Simulation summary

The reaction O-H* + HfCl4 → O-HfCl3* + HCl (first ligand exchange) on α-cristobalite SiO2(101) with 2.4 OSiMe3 and 2.4 OH per nm² (1.63 nm² surface cell) was studied in rev-vdW-DF2//r2SCAN+rVV10 (remark: r2SCAN+rVV10 missed its lab check on barriers), where its E<sub>a</sub> from the adsorbed state equals 0.62 eV, its saddle-point energy relative to the separated reactants equals -0.11 eV, its reverse activation energy from the adsorbed products equals 0.27 eV and its ΔE‡_overall, largest rise from any state to a subsequent one, desorption step included equals 0.71 eV.